DFT results

| Formula | Space group | Case | Theory | Remark | Result |
|---|---|---|---|---|---|
| NiAgCu2In2 | P3m1 | (11-20) surface, 6.6 Å film | PBEsol | doubtful | density of states within about 0.2 eV of the Fermi level 0.459 states/eV per atom |
| Sc$_4$PdCu$_2$Ga | R$\bar{3}$m, #166 | - | HSE06 | - | density of states within about 0.2 eV of the Fermi level 0.573 states/eV per atom |
| Ca$_3$Sn | P6$_3$/m, #176 | (10$\bar{1}$1) facet, 12.4-Å-thick slab | HSE06 | - | density of states within about 0.2 eV of the Fermi level 0.420 states/eV per atom |
| Zr$_2$CoGa | P2$_1$/m, #11 | (110) facet, 9.1-Å-thick slab | PBEsol | - | density of states within about 0.2 eV of the Fermi level 1.054 states/eV per atom |
| Hf4CuZn | P4/mmm | - | TM | - | density of states within about 0.2 eV of the Fermi level 0.660 states/eV per atom |
| ScPt4Al3 | R-3m | (11-20) surface, 6.4 Å film | HSE06 | - | density of states within about 0.2 eV of the Fermi level 0.368 states/eV per atom |
| InTeS | Cmcm | (001) surface, 14.2 Å film | PBEsol | - | density of states within about 0.2 eV of the Fermi level 0.281 states/eV per atom |
| HfNb$_2$Ga$_2$ | P4/mbm, #127 | (100) facet, 14.0-Å-thick slab | r2SCAN | - | density of states within about 0.2 eV of the Fermi level 0.851 states/eV per atom |
| NbReS$_2$Te$_2$ | Imm2, #44 | (110) facet, 15.3-Å-thick slab | PBEsol | - | density of states within about 0.2 eV of the Fermi level 0.498 states/eV per atom |
| Ti$_2$Al | P6$_3$/mmc, #194 | (10$\bar{1}$0) facet, 3.9-Å-thick slab | r²SCAN+rVV10 | - | density of states within about 0.2 eV of the Fermi level 2.084 states/eV per atom |
| Cu3Au-type MnNi$_3$ | - | (311) facet, 4.2-Å-thick slab | PBEsol | - | density of states within about 0.2 eV of the Fermi level 1.246 states/eV per atom; spin polarisation near the Fermi level -30.67 %; largest spin moment on one atom 3.666 μB |
| Ti$_2$Sn | Cmcm, #63 | (001) facet, 4.4-Å-thick slab | r2SCAN | - | density of states within about 0.2 eV of the Fermi level 1.339 states/eV per atom |
| NbCu2 | I4/mmm | - | r²SCAN+SOC | - | density of states within about 0.2 eV of the Fermi level 0.709 states/eV per atom; mean Fermi velocity 5.783 10⁵ m/s |
| B2 CaPd | - | (110) facet, 9.8-Å-thick slab | HISS | - | density of states within about 0.2 eV of the Fermi level 0.359 states/eV per atom |
| La$_4$HfAs$_5$ | I4, #79 | (100) facet, 18.8-Å-thick slab | HSE06 | doubtful | density of states within about 0.2 eV of the Fermi level 0.242 states/eV per atom |
| TiRh$_4$Al$_5$ | P4/mmm, #123 | - | r2SCAN | - | density of states within about 0.2 eV of the Fermi level 0.317 states/eV per atom |
| Sc$_2$PdGa$_3$ | P6$_3$/mmc, #194 | (10$\bar{1}$0) facet, 13.7-Å-thick slab | SOGGA | - | density of states within about 0.2 eV of the Fermi level 0.841 states/eV per atom |
| NbMo$_2$Se$_6$ | Cm, #8 | 2D form, 2 monolayers | HSE06+D3(BJ) | - | density of states within about 0.2 eV of the Fermi level 0.350 states/eV per atom |
| Fe4Ir | - | (110) film, about 9 Å thick ({310} on the underlying cubic axes) | HSE06 | - | density of states within about 0.2 eV of the Fermi level 0.309 states/eV per atom; spin polarisation near the Fermi level -29.67 %; largest spin moment on one atom 3.368 μB |
| CaPdIn$_2$ | - | thin (001)-oriented layer, approximately 8 Å thick | r²SCAN-L | - | density of states within about 0.2 eV of the Fermi level 0.713 states/eV per atom |
| SrPd$_2$Al | Pmmn, #59 | (100) facet, 8.6-Å-thick slab | LDA | - | density of states within about 0.2 eV of the Fermi level 0.438 states/eV per atom |
| TiCoPtGa | I$\bar{4}$m2, #119 | (100) facet, 3.9-Å-thick slab | PBEsol | - | density of states within about 0.2 eV of the Fermi level 0.544 states/eV per atom |
| WCo2Ni | I-4m2 | - | LDA | - | density of states within about 0.2 eV of the Fermi level 1.263 states/eV per atom; mean Fermi velocity 1.685 10⁵ m/s; spin polarisation near the Fermi level -33.47 %; largest spin moment on one atom 0.424 μB |
| CoNi$_2$Ga$_3$ | P4/mmm, #123 | - | PBEsol | - | density of states within about 0.2 eV of the Fermi level 0.544 states/eV per atom; shear modulus (Hill average) 56.39 GPa; Young's modulus (Hill average) 153.5 GPa; elastic constant C11 225.2 GPa; elastic constant C12 157.8 GPa; elastic constant C13 172.9 GPa |